First-principles data

1. orthorhombic LiNa2N3O6 [Imm2], (010) face, film thickness 15.4 Å: DFT (PBEsol) γ_surf 0.19 J/m^2
2. rhombohedral AlInSc2O6 [R3], neutral point defect V_Al, 40-atom supercell, elemental reference states: r2SCAN+D3(BJ)-ATM defect formation enthalpy ΔH_f 13.34 eV
3. wurtzite cadmium telluride [P63mc], (10-10) face, film thickness 8.1 Å: r2SCAN+rVV10 (remark: doubtful: it includes the strain energy of another functional's geometry) γ_surf 0.32 J/m^2
4. hexagonal SrBa2Cl6 [P-62m]: MACE-MPA-0 (machine-learned potential) average volume per atom 28.8 A^3/atom